transition-state theory on rev-vdW-DF2//r2SCAN+rVV10 gives the reaction SiMe3Cl → SiMe3* + Cl* (dissociative adsorption) on Si(100)-p(2×2) with tilted dimers and no adsorbates (lateral cell area of 1.18 nm²) (remark: r2SCAN+rVV10 missed its lab check on barriers) a log10 of the rate constant of crossing the barrier in s⁻¹ (from the adsorbed state, 300 °C) of 8.5 and a log10 of the rate constant of crossing the barrier in s⁻¹ (from the adsorbed state, 400 °C) of 9.0.

transition-state theory on HSE06-D3(BJ)//r2SCAN+rVV10 gives the etch step (*Si)GeCl3 → *SiCl + GeCl2(g) (GeCl2 leaving; once the site has reacted with 2 Cl2) on 2×1-reconstructed Si<sub>0.5</sub>Ge<sub>0.5</sub>(100) surface, one Cl per dimer atom (Ge site with initial d(Ge–Cl) = 2.17, 2.17, 2.17 Å and d(Ge–Si) = 2.52 Å, 1.22 nm² supercell) (remark: r2SCAN+rVV10 missed its lab check on barriers; includes the strain of a crowded layer; one random arrangement of the alloy) a log10 of the rate constant of crossing the barrier in s⁻¹ (from an intermediate, 25 °C) of 9.3, a log10 of the rate constant of crossing the barrier in s⁻¹ (from an intermediate, 250 °C) of 10.8 and a log10 of the rate constant of crossing the barrier in s⁻¹ (from an intermediate, 600 °C) of 11.7.